Computed values

We ran DFT (r2SCAN) on intermetallic Y3CuZn3 (space group C2/m) and found that its ΔE_f is -0.3 eV per atom.

When copper aluminum selenide (CuAl2Se4) (space group P-42m) is calculated with DFT (r2SCAN), the ΔE_f is -0.7 eV per atom.

When calcium aluminum germanide (Ca10Al6Ge9) (space group R-3m) is calculated with DFT (r2SCAN), the ΔE_f is -0.6 eV per atom.

We ran DFT (r2SCAN) on praseodymium promethium nitride (PrPm2N3) (space group P-3m1) and found that its ΔE_f is -1.6 eV per atom.

We ran DFT (r2SCAN) on intermetallic ScHf3Ni4 (space group Pm) and found that its ΔE_f is -0.5 eV per atom.

When intermetallic RuRh2Pt9 (space group P4/mmm) is calculated with DFT (r2SCAN), the ΔE_f is 0.0 eV per atom.

We ran DFT (r2SCAN) on BaPd2SbP (space group I4/mmm) and found that its ΔE_f is -0.9 eV per atom.

We ran r²SCAN+rVV10 on sodium silver uranium selenide (Na2AgUSe4) (space group P2/m) and found that its ΔE_f is -1.1 eV per atom.

We ran DFT (r2SCAN) on intermetallic CrFe5Co6 (space group Immm) and found that its ΔE_f is -0.1 eV per atom.

We ran DFT (r2SCAN) on Ac4O2S3F2 (space group P-3m1) and found that its ΔE_f is -3.5 eV per atom.

We ran DFT (r2SCAN) on intermetallic Zr3MnIr2 (space group Cmmm) and found that its ΔE_f is -0.6 eV per atom.

When Sr3Ag2Sc2O5S2 (space group I4/mmm) is calculated with DFT (r2SCAN), the ΔE_f is -2.6 eV per atom.